Calculations on the (110) facet of tetragonal Al2MnCu in P4/mmm (7.9-Å-thick slab) with PBEsol yield a work function of 4.66 eV.
With PBE, we obtain for the (110) facet of orthorhombic Co3NiB2 in Fmm2 (5.4-Å-thick slab) a net magnetic moment of 0.59 μB/atom.
Calculations on a two-dimensional (2D) nanosheet of HfZrS2TeSe with HSE06 yield a calculated band gap of 0.67 eV.
With r²SCAN+rVV10, we obtain for a neutral hydrogen vacancy in cubic Sr2FeH6 in Fm-3m (36-atom simulation cell, with respect to the elemental phases) (remark: doubtful: it includes the strain energy of another functional's geometry) a formation energy of 1.64 eV.
Calculations on a neutral antimony-on-tellurium antisite (next to 4 Bi and 2 Sb) in a sheet of BiSbTe3 (periodic cell with 20 atoms) with PBEsol (remark: doubtful) yield a net spin moment of the cell of 0.308 μB and a largest spin moment on one atom of 0.030 μB.
With r²SCAN+rVV10, we obtain for a neutral mercury vacancy in orthorhombic CdHgPI in Pmm2 (32-atom simulation cell, with respect to the elemental phases) (remark: doubtful: it includes the strain energy of another functional's geometry) a formation energy of 1.95 eV.
Calculations on the (11-20) facet of rhombohedral bismuth antimonide in R3m (11.1-Å-thick slab) with PBE yield an electron affinity of 4.24 eV.
Calculations on the (110) surface of CsKO in F-43m (7.0 Å film) with HSE06@PBE yield a calculated band gap of 2.19 eV.